Task: estimate the r²SCAN+SOC result for Ru7Al3 (C2/m) (on the lattice of Ru7Ga3).
Answer: theoretical Eg 0.00 eV

Task: estimate the HISS result for Ag2SnGeSi2P6 (P1) (P1 order with 50% unlike pairs) (remark: doubtful).
Answer: theoretical Eg 0.63 eV

Task: estimate the r2SCAN result for tetragonal KLaTi₂O₆ (#123).
Answer: Voigt–Reuss–Hill shear modulus 111.1 GPa, Young's modulus E in the Hill approximation 279.6 GPa, C11 337.0 GPa, C12 102.1 GPa and C13 126.8 GPa

Q: What does SG4 give for monoclinic Cd₂SnHg₃Te₆ (#8) (remark: doubtful: it includes the strain energy of another functional's geometry)?
A: The formation energy is -0.17 eV per atom.

Q: What does HSE06 give for monoclinic Ga₂F₃ (#12) (remark: doubtful: it includes the strain energy of another functional's geometry)?
A: The formation energy is -2.05 eV per atom.

Task: estimate the r2SCAN result for tetragonal Cs₂TlScCl₆ (#123).
Answer: crystal density 3.592 g/cm³, mean NN distance 2.827 Å, a-axis length 5.506 Å, cell length c 11.10 Å and mean Sc-site bond distance (CN = 6) 2.632 Å

Q: What does rVV10 give for Sn4TeS7 (P3m1) (-1.5% biaxial strain in the (0001) plane)?
A: The lowest zone-centre optic mode frequency (negative when imaginary) is 60.70 cm-1.

Q: What does PBEsol give for Ni7Ge (Pmm2)?
A: The net spin moment is 0.28 μB/atom.

Q: What does r2SCAN give for Ti4C3As (R-3m)?
A: The crystal density is 5.337 g/cm³, the mean NN distance is 2.196 Å, the a-axis length is 3.149 Å, the cell length c is 32.87 Å and the mean As-site bond distance (CN = 12) is 2.891 Å.

Task: estimate the r2SCAN result for orthorhombic LiTaS₃ (#62) (+3% biaxial strain in the (010) plane, other dimensions held).
Answer: CBM effective mass 0.92 m0

Q: What does PBEsol+D3(BJ) give for orthorhombic CO₂ (#60) (at 3 GPa)?
A: The theoretical Eg is 6.69 eV.

Q: What does HISS give for monoclinic V₄CoSe₈ (#12) (on the lattice of Ti4CoSe8)?
A: The net spin moment is 0.54 μB/atom.